| Compound | Space group | Case | Functional | Result |
|---|---|---|---|---|
| MnAg3Se4 | I-42m, tetragonal | spins alternating (110) planes | PBEsol | highest spin moment of any atom 2.113 μ_B; total energy relative to the ferromagnetically initialized calculation 56.20 meV per Mn atom |
| CoNiCu | P4/nmm, tetragonal | - | PBEsol+SOC | net magnetization 0.71 Bohr magnetons per atom |
| Mo2V2S3Te5 | P3m1, trigonal | - | r2SCAN+rVV10 | density of states within about 0.4 eV of the Fermi energy 0.230 states/eV per atom; spin polarisation near the Fermi level 2.45 %; highest spin moment of any atom 1.121 μ_B |
| Ti5Ru4Al | P4/mmm | - | HSE06 | density of states within about 0.2 eV of the Fermi energy 0.393 states/eV per atom; G_Hill 104.8 GPa; isotropic Young's modulus in the Voigt–Reuss–Hill (VRH) scheme 268.3 GPa; C11 399.4 GPa; C12 111.7 GPa; C13 149.0 GPa |